{"compound": "ε-ditungsten carbide", "system": "W_{i}⁰, periodic cell with 27 atoms", "method": "DFT-PBE", "near-Fermi-level density of states (DOS, window half-width ≈ 0.4 eV) [states/eV per atom]": 0.459}
{"compound": "SnZr2GeO8", "space_group": "I-42m", "method": "MACE-MPA-0+D3(BJ) (machine-learned potential)", "Hill shear modulus [GPa]": 73.52, "polycrystalline Young's modulus (Hill) [GPa]": 198.1, "single-crystal elastic constant C11 [GPa]": 383.8, "single-crystal elastic constant C12 [GPa]": 159.3, "single-crystal elastic constant C13 [GPa]": 133.1, "single-crystal elastic constant C33 [GPa]": 334.5}
{"compound": "SnZnCa2", "space_group": "Amm2", "system": "(010) surface, 4.4 Å thin film", "method": "DFT-PBE", "γ_surf [J/m2]": 0.62}
{"compound": "InAl5As6", "space_group": "P-3m1", "method": "RPBE", "near-Fermi-level density of states (DOS, window half-width ≈ 0.4 eV) [states/eV per atom]": 0.300}
{"compound": "dhcp silver", "system": "(0001) surface, 16.3 Å thin film", "method": "EAM (force field)", "γ_surf [J/m2]": 0.62, "measured": "Ag (Fm-3m): mean surface energy = 1.14 J/m² (crystal-vapor)"}
{"compound": "ZrN", "space_group": "I4/mmm", "system": "neutral N vacancy, under -0.75% of biaxial strain in the (001) plane, 32-atom cell, Zr-rich", "method": "PET-MAD-S 1.6 (machine-learned potential)", "defect formation energy [eV]": -0.97}
{"compound": "Sb2InP3", "space_group": "P-6m2", "system": "(11-20) surface, 6.9 Å thin film", "method": "r2SCAN+D3(BJ)", "work function φ [eV]": 4.52}
{"compound": "AlNbO4 (aluminum niobate)", "space_group": "Cmmm", "method": "HSE06@PBE", "calculated bandgap [eV]": 3.45}
{"compound": "In2Al3P5", "space_group": "Imm2", "method": "DFT-PBEsol", "a [angstrom]": 3.977, "cell length b [angstrom]": 19.92, "unit cell dimension c [angstrom]": 5.620, "ρ_calc [g/cc]": 3.471, "average nearest-neighbor distance [angstrom]": 2.395, "minimum interatomic distance [angstrom]": 2.355}
{"compound": "Cu2Sb-type MnAlGe", "space_group": "P4/nmm", "system": "(001) surface, 17.5 Å film", "method": "MACE-MPA-0 (machine-learned potential)", "γ_surf [J/m2]": 1.36}
{"compound": "TiKPBr", "space_group": "R3m", "system": "(11-20) surface, 5.7 Å thin film", "method": "PET-OMat-S (machine-learned potential)", "remark": "doubtful: the cells may differ in a second way, such as a distortion that only some of them made, so their differences needn't come from the stated change", "γ_surf [J/m2]": 0.17}
{"compound": "Ge3Si5", "space_group": "Amm2", "method": "DFT-r2SCAN", "Hill shear modulus [GPa]": 64.86, "polycrystalline Young's modulus (Hill) [GPa]": 156.2, "VRH Poisson's ratio": 0.204, "empirical-model Hv [GPa]": 9.793, "longitudinal sound velocity vl (polycrystalline) [km/s]": 7.021, "shear sound speed (polycrystalline) [km/s]": 4.280}
{"compound": "Heusler MnNi2Sn", "space_group": "Fm-3m", "system": "(110) surface, 6.3 Å film", "method": "DFT-PBEsol", "average nearest-neighbor distance [angstrom]": 2.512, "slab thickness d between the centres of the outermost atoms [angstrom]": 4.611, "minimum interatomic distance [angstrom]": 2.449}
{"compound": "HfZr3N4", "space_group": "R-3m", "system": "neutral Zr-on-Hf antisite, 32-atom cell", "method": "r2SCAN+rVV10", "near-Fermi-level density of states (DOS, window half-width ≈ 0.4 eV) [states/eV per atom]": 0.294}
{"compound": "ZnCdSSe", "space_group": "R3m", "system": "(11-20) surface, 10.0 Å thin film", "method": "PBE+D3(BJ)", "valence band maximum below the vacuum level [eV]": 5.70}
{"compound": "L10 PtPd", "method": "DFT-PBEsol", "near-Fermi-level density of states (DOS, window half-width ≈ 0.2 eV) [states/eV per atom]": 1.887, "Fermi-surface average of vF [10⁵ m/s]": 3.265}
{"compound": "PbFCl-type SrFI", "system": "ultrathin sheet, 2 monolayers", "method": "PBE+D3", "remark": "doubtful", "harmonic mean of the directional hole effective masses [m_e]": 0.688}
{"compound": "Bi2Pd3Se2", "space_group": "C2/m", "method": "DFT (LDA)", "near-Fermi-level density of states (DOS, window half-width ≈ 0.4 eV) [states/eV per atom]": 0.348}
{"compound": "α-magnesium hydride", "system": "(100) surface, 9.0 Å thin film", "method": "HSE06@PBE", "calculated Eg^dir [eV]": 4.876}
{"compound": "HfSeTe", "system": "ultrathin sheet, +2.4% in-plane biaxial strain", "method": "DFT-r2SCAN", "calculated largest energy gap near the Fermi level [eV]": 0.267, "calculated ε(lowest unoccupied) − ε(highest occupied) [eV]": 0.267}
{"compound": "fluorite-type platinum dialuminide", "space_group": "Fm-3m", "system": "V_{Al}⁰, platinum-rich, 24 atoms/cell", "method": "MACE-MPA-0 (machine-learned potential)", "defect formation energy [eV]": 0.95}
{"compound": "H2Cd2O2BrCl", "space_group": "P3m1", "system": "(11-20) surface, 3.7 Å thin film", "method": "SevenNet-0+D3(BJ) (machine-learned potential)", "γ_surf [J/m2]": 0.37}
{"compound": "Na3CsO2", "space_group": "C2/m", "method": "MACE-MPA-0 (machine-learned potential)", "remark": "without LO-TO splitting", "top zone-centre optical mode [1/cm]": 345}
{"compound": "Ni2GeSi", "space_group": "Pmn21", "system": "(100) surface, 10.2 Å film", "method": "DFT-PBE", "γ_surf [J/m2]": 1.57}
{"compound": "B1 zinc oxide", "system": "(001) surface, 4.3 Å thin film", "method": "PBEsol+D3", "calculated bandgap [eV]": 1.17, "measured": "bulk ZnO (wurtzite, P63mc): band gap = 3.2 eV"}
{"compound": "epsilon-dititanium nitride", "space_group": "P42/mnm", "system": "V_{N}⁰, periodic cell with 24 atoms", "method": "DFT-r2SCAN", "near-Fermi-level density of states (DOS, window half-width ≈ 0.4 eV) [states/eV per atom]": 0.558}
{"compound": "TiNbVN3", "space_group": "C2", "method": "DFT-r2SCAN", "near-Fermi-level density of states (DOS, window half-width ≈ 0.4 eV) [states/eV per atom]": 0.535}
{"compound": "NbTaScYO8", "space_group": "P2", "method": "DFT-PBEsol", "remark": "doubtful", "average electron effective mass [m_e]": 2.71}
{"compound": "SnGeS2Se2", "space_group": "Pm", "system": "ultrathin sheet, 2 monolayers", "method": "PBE+D3", "remark": "doubtful", "electron affinity (EA) [eV]": 5.91}
{"compound": "Zr2CSi", "space_group": "Pmc21", "system": "(010) surface, 10.1 Å thin film", "method": "PET-OMat-S (machine-learned potential)", "γ_surf [J/m2]": 1.90}
{"compound": "NbTaN", "space_group": "P31m", "system": "S_{N} (site 1 of 2), substitution level 1/9", "method": "DFT-r2SCAN", "energy of substitution [eV]": 2.97}
{"compound": "wurtzite ZnTe", "space_group": "P63mc", "system": "neutral O interstitial, 36-atom cell, Te-rich", "method": "DFT-PBEsol", "defect formation energy [eV]": -0.40}